Calculated properties

[r2SCAN+D3(BJ)] monoclinic CdZn3Se2Te2(0 1 0) slab (Cm), film 8.4 angstroms in thickness: valence band maximum below the vacuum level = 5.80 eV
[DFT (r2SCAN)] monoclinic Rb2HOCl(1 0 0) slab (P2_1/m), film 12.5 angstroms in thickness: surface energy γ = 0.20 J/m2
[PET-OMat-S (machine-learned potential)] trigonal Ru-Ir compound Ru9Ir5 (P3m1): bulk modulus B = 309 GPa
[DFT (LDA)] monoclinic MnBiS2Br(1 0 0) slab (C2/m), film 6.2 angstroms in thickness (remark: not the ground state): maximum atom-resolved spin moment = 4.465 μB